First-principles data

We ran r2SCAN+rVV10 on CuPS4 in C2/c and found that its mean atoms-in-molecules (AIM) charge on Cu is 0.72 e, its mean atoms-in-molecules (AIM) charge on P is 1.68 e and its mean atoms-in-molecules (AIM) charge on S is -0.60 e.

We ran DFT-r2SCAN on LaMn2GeN in #63 and found that its mean atoms-in-molecules (AIM) charge on La is 1.70 e, its mean atoms-in-molecules (AIM) charge on Mn is 0.66 e, its mean atoms-in-molecules (AIM) charge on Ge is -1.34 e and its mean atoms-in-molecules (AIM) charge on N is -1.68 e.

We ran r2SCAN+U on SrV(PO4)2 in #2 and found that its mean atoms-in-molecules (AIM) charge on Sr is 1.73 e, its mean atoms-in-molecules (AIM) charge on V is 2.22 e, its mean atoms-in-molecules (AIM) charge on P is 3.85 e and its mean atoms-in-molecules (AIM) charge on O is -1.46 e.

We ran DFT-r2SCAN on NaAlSiO4 in P213 and found that its mean atoms-in-molecules (AIM) charge on Na is 0.90 e, its mean atoms-in-molecules (AIM) charge on Al is 2.59 e, its mean atoms-in-molecules (AIM) charge on Si is 3.34 e and its mean atoms-in-molecules (AIM) charge on O is -1.71 e.

We ran DFT-r2SCAN on ScIrAl in #62 and found that its mean atoms-in-molecules (AIM) charge on Sc is 1.62 e, its mean atoms-in-molecules (AIM) charge on Ir is -3.33 e and its mean atoms-in-molecules (AIM) charge on Al is 1.71 e.

When Y6Bi5Se in #12 is calculated with r2SCAN+rVV10, the mean atoms-in-molecules (AIM) charge on Y is 1.71 e, the mean atoms-in-molecules (AIM) charge on Bi is -1.74 e and the mean atoms-in-molecules (AIM) charge on Se is -1.54 e.

When Rb2Sm2US6 in #12 is calculated with r2SCAN+rVV10, the mean atoms-in-molecules (AIM) charge on Rb is 0.82 e, the mean atoms-in-molecules (AIM) charge on Sm is 1.95 e, the mean atoms-in-molecules (AIM) charge on U is 2.14 e and the mean atoms-in-molecules (AIM) charge on S is -1.28 e.

When Mn22SiC6 in #225 is calculated with DFT-r2SCAN, the mean atoms-in-molecules (AIM) charge on Mn is 0.43 e, the mean atoms-in-molecules (AIM) charge on Si is -0.58 e and the mean atoms-in-molecules (AIM) charge on C is -1.47 e.

We ran r2SCAN+U on Ag3MnF8 in R-3 and found that its mean atoms-in-molecules (AIM) charge on Ag is 1.03 e, its mean atoms-in-molecules (AIM) charge on Mn is 2.24 e and its mean atoms-in-molecules (AIM) charge on F is -0.66 e.

When CeRhPbH2 in #194 is calculated with DFT-r2SCAN, the mean atoms-in-molecules (AIM) charge on Ce is 1.63 e, the mean atoms-in-molecules (AIM) charge on Rh is -0.73 e, the mean atoms-in-molecules (AIM) charge on Pb is -0.11 e and the mean atoms-in-molecules (AIM) charge on H is -0.40 e.

We ran DFT-r2SCAN on Hf9V4S in #194 and found that its mean atoms-in-molecules (AIM) charge on Hf is 0.40 e, its mean atoms-in-molecules (AIM) charge on V is -0.46 e and its mean atoms-in-molecules (AIM) charge on S is -1.75 e.

We ran DFT-r2SCAN on NbW3 in #123 and found that its mean atoms-in-molecules (AIM) charge on Nb is 0.80 e and its mean atoms-in-molecules (AIM) charge on W is -0.27 e.

When ZrNi2Rh in #123 is calculated with DFT-r2SCAN, the mean atoms-in-molecules (AIM) charge on Zr is 1.64 e, the mean atoms-in-molecules (AIM) charge on Ni is -0.38 e and the mean atoms-in-molecules (AIM) charge on Rh is -0.88 e.

We ran DFT-r2SCAN on Sr4InGa3 in #25 and found that its mean atoms-in-molecules (AIM) charge on Sr is 1.30 e, its mean atoms-in-molecules (AIM) charge on In is -1.33 e and its mean atoms-in-molecules (AIM) charge on Ga is -1.29 e.

We ran DFT-r2SCAN on La3Mg3IrPt2 in P-62m and found that its mean atoms-in-molecules (AIM) charge on La is 1.38 e, its mean atoms-in-molecules (AIM) charge on Mg is 1.38 e, its mean atoms-in-molecules (AIM) charge on Ir is -3.58 e and its mean atoms-in-molecules (AIM) charge on Pt is -2.35 e.

We ran r2SCAN+U on Cs2KCeBr6 in #225 and found that its mean atoms-in-molecules (AIM) charge on Cs is 0.90 e, its mean atoms-in-molecules (AIM) charge on K is 0.83 e, its mean atoms-in-molecules (AIM) charge on Ce is 1.98 e and its mean atoms-in-molecules (AIM) charge on Br is -0.77 e.